First-principles data

substitutional Cd on the B site next to V_N in suspended monolayer h-BN was studied in dielectric-dependent range-separated hybrid r2SCAN (remark: the conduction band edge is a weakly bound state; such values missed their lab check), where its donor ionization energy (+/0) equals 6.91 eV and its acceptor level (0/-) below Ec equals 1.70 eV.

Within ωB97M-V//ωB97X-D3(BJ), the gas-phase dissociative electron attachment e⁻ + MnCp(CO)2(NH3) → MnCp(CO)(NH3)⁻ (as loosely held pieces) + CO (remark: not checked against measurements; the double hybrid and the other functionals disagree; spin-contaminated) is found to have a thermodynamic threshold (T = 0 K) of 1.14 eV.

Within DFT (r2SCAN), an In atom (bonded to 6 O; to 7 O without the defect; 3.74 Å from the defect) at an O vacancy with one H 2.3 Å away (charge -1; as H on metal; the missing O was bonded to 1 In and 2 Zn; the metals nearest to the vacant site are Zn at 1.5 Å, Zn at 1.6 Å, In at 1.8 Å, In at 3.0 Å and In at 3.7 Å) in a-InZnO (In:Zn = 5:1) (remark: such values missed their lab check, which had only other elements; a learned potential made the glass; it may ionize in a larger cell; metals trap two of the electrons, and in HSE06 such forms are almost never as stable as charge +1) is found to have a ¹¹⁵In NQCC (C_Q) of 231 MHz and an electric field gradient asymmetry parameter of 0.78.

An O atom (bonded to 1 In, 1 Ga and 2 Zn; 2.79 Å from the defect) at an O vacancy holding one H (charge -1; as H on metal; the missing O was bonded to 3 In and 1 Ga; nearest metals Ga at 1.6 Å, In at 1.8 Å, In at 2.3 Å, In at 2.7 Å and In at 3.4 Å) in non-crystalline In–Ga–Zn oxide with [In]:[Ga]:[Zn] = 3:1:1 was studied in LAK on r2SCAN geometries (remark: such values missed their lab check; a learned potential made the glass; metals trap two of the electrons, and in HSE06 such forms are almost never as stable as charge +1), where its ¹⁷O NMR quadrupolar coupling parameter C_Q equals -2.34 MHz.